* kesterite-type SnZnCu$_2$S$_4$, substitutional fluorine impurity at the sulfur site (F$_{S}$), in the growth limit that most favours this defect: r²SCAN with HSE06 band edges (remark: further charges may be stable) formation energy in the +1 charge state with the Fermi level at the valence band maximum 0.59 eV, formation energy in the -1 charge state with the Fermi level at the valence band maximum 2.24 eV
* ScGeSe in P4/nmm, (102) surface, ending in Sc over Ge: r2SCAN mean in-plane tensile surface stress 0.0 N/m
* titanium platinum bismuth antimonide Ti$_3$Pt$_4$Bi$_2$Sb$_2$ in No. 121, (001)-oriented surface, terminated by half a plane of TiBi$_2$ over 2 Pt, from the bulk band edges: r2SCAN ionisation energy 4.3 eV
* manganese oxide Mn$_3$O$_4$ in No. 141, (001)-oriented surface, terminated by half a plane of Mn over Mn$_2$O$_4$, from the bulk band edges: HSE06 ionisation energy 6.1 eV
* PuS$_2$I$_2$ in No. 12: r²SCAN+rVV10 computed bandgap energy 0.7 eV
* Bi2Fe2Al2O9 in Pbam, random alloy: r²SCAN+U mean abs. μ$_{spin}$ in Fe spheres 3.84 μB, mean abs. μ$_{spin}$ in O spheres 0.07 μB
* samarium manganese silicide SmMnSi in No. 129, (001)-oriented surface, terminated by Sm over Si: r2SCAN mean in-plane tensile surface stress 1.4 N/m
* NiInGaF6 in P312, (11-20) surface, ending in F over F, from the bulk band edges: r²SCAN+U conduction band minimum below the vacuum level 3.0 eV
* Ba2GaNbO6 in Fm-3m, interstitial H: r²SCAN with HSE06 band edges PL band width W(300 K) for hole capture by the 0 state 0.65 eV
* ferroelectric orthorhombic HfO$_2$, substitutional magnesium impurity at the hafnium site adjacent to a substitutional tantalum impurity at the hafnium site (Mg$_{Hf}$–Ta$_{Hf}$): r2SCAN (remark: some electrons of Mg_Hf–Ta_Hf(-6) may be the host's own; Mg_Hf–Ta_Hf(-6) may not be converged; some electrons of Mg_Hf–Ta_Hf(-7) may be the host's own; Mg_Hf–Ta_Hf(-7) may not be converged) E(-6/-7) - E$_{VBM}$ 5.21 eV
* ordered Ba$_{0.5}$Sr$_{0.5}$CuSeF in No. 99, substitutional lithium impurity at the strontium site (Li$_{Sr}$), in the growth limit that most favours this defect: r²SCAN with HSE06 band edges formation energy with the Fermi level at midgap -0.06 eV
* In2 Se4 Te1 in I4/m, #87, Sm incorporated on the In sublattice, in the growth regime where the defect forms most readily: r²SCAN+rVV10 with HSE06 band edges (remark: further charges may be stable) formation energy in the 0 charge state with the Fermi level at the valence band maximum 1.17 eV
* CoCu$_2$SiO$_5$(001) surface in No. 12, terminated by Cu over 2 O, from the bulk band edges: r²SCAN+U conduction band minimum below the vacuum level 4.7 eV
* ScBa$_2$O$_3$F in No. 107, antisite scandium on the barium sublattice (Sc$_{Ba}$), 2a site at x = 0, y = 0, z = 0.28, growth conditions giving the lowest defect formation energy: r²SCAN with HSE06 band edges formation energy in the +1 charge state with the Fermi level at the valence band maximum -1.77 eV, formation energy in the 0 charge state with the Fermi level at the valence band maximum 2.38 eV, formation energy in the -1 charge state with the Fermi level at the valence band maximum 7.96 eV, formation energy in the -2 charge state with the Fermi level at the valence band maximum 13.10 eV, formation energy in the -3 charge state with the Fermi level at the valence band maximum 18.46 eV
* ordered Ga$_{0.75}$Al$_{0.25}$Sb(210) surface in No. 215, terminated by half a plane of Ga over 2 Sb: r²SCAN+rVV10 surface energy γ 0.9 J m⁻²
* Cu$_3$POSe$_3$(001) surface in No. 8, terminated by half a plane of Cu over Se, from the bulk band edges: r2SCAN conduction band minimum below the vacuum level 4.0 eV